With GGA-PBEsol, we obtain for the (100) surface of Zn5S2Se2Te (space group Imm2) (4.0 Å film) an ionization energy of 5.19 eV.

Calculations on a (112̄0) slab of PbSbAsO₆ (space group P312, #149) (t_film = 5.1 Å) with GGA-PBEsol yield an ionization energy of 6.72 eV.

Calculations on the (10-10) surface of wurtzite GeC (space group P63mc) (8.4 Å film, hydrogen-capped) with GGA-PBEsol yield an ionization energy of 4.44 eV.

Calculations on the (010) surface of SnGeO4 (space group P21/c) (9.4 Å film) with GGA-PBEsol yield an ionization energy of 7.99 eV.

With rSCAN, we obtain for a (112̄0) slab of B₂AsSb (space group R3m, #160) (t_film = 8.9 Å) an ionization energy of 5.08 eV.

With LDA, we obtain for a two-dimensional crystal of GeSb₂Se₄ (space group R3m, #160) (1 layer thick) (remark: doubtful) an ionization energy of 5.92 eV.

With rev-vdW-DF2, we obtain for a sheet of SnGeS2 (space group Pmc21) (3 layers) (remark: doubtful) an ionization energy of 4.06 eV.

With GGA-PBEsol, we obtain for the (11-20) surface of Pb3CdTe4 (space group R-3m) (11.2 Å film) an ionization energy of 4.72 eV.

Calculations on a sheet of GaS (space group P-6m2) (3 layers) with LDA yield an ionization energy of 5.74 eV. When GaS (P63/mmc) is measured, the ionisation energy is 6.5 eV.

Calculations on a (010) slab of SnGeSi₄ (space group Imm2, #44) (H-capped slab of thickness 4.0 Å) with GGA-PBEsol yield an ionization energy of 4.76 eV.

With HSE06@PBE, we obtain for a (112̄0) slab of GaAlO₃ (space group R3c, #161) (t_film = 7.4 Å) an ionization energy of 8.39 eV.

Calculations on a (101̄0) slab of wurtzite gallium nitride (t_film = 11.2 Å) with GGA-PBE yield an ionization energy of 5.66 eV. In the lab, GaN (P63mc) shows an ionisation energy of 7.5 eV (p-type; sum of electron affinity and band gap).

With HSE06@PBE, we obtain for the (11-20) surface of MgCdSe2 (space group R-3m) (7.9 Å film) an ionization energy of 5.58 eV.

Calculations on a two-dimensional crystal of BiSbSe₂Te with PBE+D3 yield an ionization energy of 5.53 eV.

Calculations on a film, in (010) orientation, of KO₃Cl (~8 Å thick) with r²SCAN yield an ionization energy of 6.96 eV.

With r²SCAN, we obtain for a (001) slab of NaBiO₂ (space group P2₁/m, #11) (t_film = 12.9 Å) (remark: doubtful: the cells may differ in a second way, such as a distortion that only some of them made, so their differences needn't come from the stated change) an ionization energy of 4.48 eV.